Crystal, Space group, System, measured, Theory, Remark, Highest zone-center phonon [cm-1]
Ca2Zn3S4Te, R3m, -, -, PET-OMAD-S (machine-learned potential), without LO-TO splitting, 359
tetragonal CdGaNi₂, "P4/mmm, #123", -, -, DFT (PBEsol), without LO-TO splitting, 230
tetragonal Ag₂BrCs₃, "P4/mmm, #123", -, -, DFT (PBEsol), without LO-TO splitting, 82
NaGaAs, C2/m, at 6 GPa, -, r2SCAN meta-GGA, without LO-TO splitting, 289
monoclinic ordered Mg₀.₅Zn₀.₅Se₀.₅Te₀.₅, "Cc, #9", -, -, DFT (PBEsol), without LO-TO splitting, 285
rock-salt vanadium carbide, -, strained +3.38% in shear between [110] and [001], -, GFN1-xTB (tight binding), without LO-TO splitting, 434
cubic Ba₂GeHg, "Fm3̄m, #225", -, -, r2SCAN meta-GGA, without LO-TO splitting, 97
α-bismuth ferrite, -, (101̄0) in-plane biaxial strain of +1%, "unstrained BiFeO3 (rhombohedral R3c): highest zone-centre phonon 525 cm⁻¹ (bulk sample, E mode, Raman spectroscopy)", DFT (PBEsol), without LO-TO splitting, 559
Ca2AuAs, Fm-3m, -, -, PET-OMAD-S (machine-learned potential), without LO-TO splitting, 193
BeZnSe2, Pmn21, -, -, DFT (PBEsol), without LO-TO splitting, 540
tetragonal Ga₂InRh, "I4̄m2, #119", -, -, DFT (PBEsol), without LO-TO splitting, 183
monoclinic ordered Rb₀.₅K₀.₅O, "C2/c, #15", -, -, PET-MAD-S 1.6+D3(BJ) (machine-learned potential), without LO-TO splitting, 877
orthorhombic F₂OTe, "Pca2₁, #29", -, -, HSE06+D3(BJ), without LO-TO splitting, 782
monoclinic MoS₄Zr, "Pm, #6", (001) in-plane biaxial strain of +3%, -, r²SCAN+D3(BJ), without LO-TO splitting, 382
B2 RuAl, Pm-3m, -1.5% uniaxial strain along [111], -, HSE06 hybrid DFT, without LO-TO splitting, 340
rhombohedral Na₂O₆TeTi, "R3, #146", (0001) in-plane biaxial strain of -2.4%, -, r2SCAN meta-GGA, without LO-TO splitting, 728